Computed values

Within HSE06, O vacancy with 2 added H atoms near the amorphous Al<sub>2</sub>O<sub>3</sub>/amorphous In<sub>3</sub>GaZn<sub>2</sub>O<sub>8</sub> interface (within non-crystalline In<sub>3</sub>GaZn<sub>2</sub>O<sub>8</sub>, 0.4 Å from interface no. 1) (remark: one site in one model; a lower structure may be missing; the passivant doesn't stay bonded at the defect; not checked against measurements) is found to have a binding energy (positive if bound) relative to 2 separate atoms of interstitial H 5.3 Å into the amorphous In3GaZn2O8 (Fermi level at the VBM of amorphous In3GaZn2O8) of -1.73 eV, a binding energy (positive if bound) relative to 2 separate atoms of interstitial H 5.3 Å into the amorphous In3GaZn2O8 (Fermi level at mid-gap of amorphous In3GaZn2O8) of -1.73 eV and a binding energy (positive if bound) relative to 2 separate atoms of interstitial H 5.3 Å into the amorphous In3GaZn2O8 (Fermi level at the CBM of amorphous In3GaZn2O8) of -1.73 eV.